a Si vacancy with N in place of C beside it near the interface of nitrided SiO2 on the polar faces of 4H-SiC, 3.2 Å into the 4H-SiC from interface 1, the Si face, (0001), of 4H-SiC against nitrided SiO2; HSE06 (remark: one site in one model; this method missed its lab check); A$_{iso}$(C$\bar{1}$3) at the site of maximum spin density, q = -2: 114.1 MHz